Computed values

At the HSE06 level, Nb_Hf in monoclinic HfO₂ (in the q = +1 charge state) shows a minimum niobium–oxygen separation r_min of 1.92 angstrom, a spring constant for stretching between niobium and the closest oxygen atom of 10.9 eV/Å², a separation of niobium from its 2nd nearest neighbouring oxygen atom of 1.95 angstrom, a Nb–O stretching force constant for the 2nd nearest O atom of 7.2 eV/Å², a Nb–O distance (3rd to 4th nearest O atoms) of 2.05 angstrom and a spring constant for stretching between niobium and the 3rd to 4th closest oxygen atoms of 4.1 eV/Å².